DFT results

| Crystal | Symmetry | Case | Method | Computed max. energy gap near EF [eV] | Computed occupied-unoccupied gap [eV] |
|---|---|---|---|---|---|
| Na2TeO3 (disodium tellurite) | P21/c | Se incorporated on the O sublattice (site 3 of 3), 1 in 24 | HSE06 | 4.166 | 4.166 |